First-principles data

r2SCAN meta-GGA gives P on In's site next to interstitial H in zinc-blende InP in F-43m (charge +1) (remark: such values missed their lab check, which had only other elements; one k-point can split like atoms by about 0.3 eV) an initial-state In 3d core-level shift (CLS) in binding energy vs. pristine bulk, mean over 3 atoms 5.2 Å from the defect centre of 0.15 eV. r2SCAN meta-GGA gives the complex formed by a titanium-for-indium substitution and a silicon-for-indium substitution in bixbyite In2O3 (+2 charge state, on the indium site with 6 oxygen neighbors between 2.13 and 2.23 Å) (remark: such values missed their lab check, which had only other elements) an initial-state In 3d core-level shift ΔEB with respect to the perfect crystal for the atom at 2.9 Å from the defect centre of 0.95 eV, an initial-state In 3d core-level shift ΔEB with respect to the perfect crystal for the atom at 3.1 Å from the defect centre of 0.69 eV, an initial-state In 3d core-level shift ΔEB with respect to the perfect crystal for the atom at 4.1 Å from the defect centre of 0.90 eV, an initial-state In 3d core-level shift ΔEB with respect to the perfect crystal for the atom at 4.2 Å from the defect centre of 0.92 eV, an initial-state In 3d core-level shift ΔEB with respect to the perfect crystal for the atom at 4.5 Å from the defect centre of 0.56 eV and an initial-state In 3d core-level shift ΔEB with respect to the perfect crystal for the atom at 5.1 Å from the defect centre of 0.36 eV.